{"formula": "Si2 on Mo(321)", "xc": "RPBE//rev-vdW-DF2", "remark": "the same calculation in rev-vdW-DF2 missed its lab check; an adsorbate's atoms are at most weakly bonded to each other", "energy of formation from SiH4(g) and H2(g) [eV]": -2.89}
{"formula": "amorphous InGaZnO4 (quenching rate = 3 K/ps) containing one interstitial N2 molecule", "case": "at a site beside a void where it rests at charge 0 as an N2 molecule, with N bonded to no metal, and N bonded to no metal, Fermi level at the conduction band minimum, against N2 gas", "xc": "DD-PBE0", "remark": "a learned potential made the glass; not checked against measurements; without dispersion; one site in one model", "formation energy in charge state 0 [eV]": 1.11}